{"formula": "TlC6OF5", "sg": "P-1, No. 2", "xc": "HSE", "calculated minimum direct band gap [eV]": 3.76, "calculated SOC-corrected band gap [eV]": 3.54, "calculated Eg^dir (with SOC) [eV]": 3.68}